crystal & symmetry & method & density [g cm⁻³] & cohesive energy (E_coh) [eV per atom] & density of states at the Fermi energy [per eV per atom] & observed \\
\hline
rhombohedral CaC6 & - & r²SCAN & 2.57 & 6.89 & 0.20 & - \\
CrB2 & P63/mmc & PBE & 5.20 & 5.96 & 0.39 & CrB2 (AlB2 type, P6/mmm): density = 5.16 g/cm³ (X-ray density) \\